DFT results

Formula  Space group  System  Theory  Result
CdHg<sub>2</sub>SeTe<sub>2</sub>  Cmc2<sub>1</sub>  (0 1 0) surface plane, 3.9 Å slab  HSE12s  calculated direct band gap 1.881 eV
ordered Hf<sub>0.5</sub>Ti<sub>0.5</sub>Ge<sub>2</sub>  Amm2  -  r2SCAN  mean density of states in a window of roughly ±0.2 eV centred on E<sub>F</sub> 0.293 states/eV per atom